{"formula": "H₂ adsorbed on the Co/Si-terminated CoSi₂(110) surface", "xc": "detailed balance with unit sticking on r2SCAN+rVV10//rev-vdW-DF2", "remark": "the same calculation in rev-vdW-DF2 missed its lab check on binding energies", "desorption rate constant at 200 °C, log10(k/s⁻¹)": 9.9, "desorption rate constant at 300 °C, log10(k/s⁻¹)": 10.7, "desorption rate constant at 400 °C, log10(k/s⁻¹)": 11.2}
{"formula": "bare copper(100)", "case": "inhibitor layer of (dimethylamino)trimethylsilane (bound by SiMe3(NMe2) → SiC5H14N* + ½ H2), simulation cell cross-section 1.01 nm²", "xc": "RPBE//r2SCAN+rVV10", "remark": "r2SCAN+rVV10 missed its lab check on layers' densities and losses", "incremental reaction energy per molecule from 0 to 1 molecules per nm² [eV]": 1.46}
{"formula": "one Mo adatom on freestanding perfect 1H-WSe₂ monolayer with the in-plane lattice expanded by 6% biaxially", "xc": "r2SCAN+rVV10", "remark": "this method missed its lab check; may not be converged", "penetration transition-state energy vs. free atom [eV]": -1.03, "energy of the penetration transition state referenced to bulk Mo [eV]": 4.96}
{"formula": "dissociation AlI* → Al* + I* on Al/Ni-terminated NiAl(110)", "xc": "r2SCAN+rVV10//rev-vdW-DF2", "remark": "the same calculation in rev-vdW-DF2 missed its lab check", "Ea from the adsorbed reactant [eV]": 0.80, "transition-state level on the energy profile, with the gas-phase reactant as zero [eV]": -2.15}